When the band of the Si-Si stretch of SiH3 bonded to Si (mixed with the motion of the slab's own bonds; one mode per cell) at the reacting site after the step SiH4(g) → SiH3* + H* (at two bonded surface atoms (bare Si and bare Si)) on Si(110) surface with all other sites capped by H (computational cell 1.3 nm² in area) is calculated with DFT (PBEsol) (remark: the product may have lower forms; less sure, as it couples to atoms that were held), the harmonic wavenumber is 443 cm-1.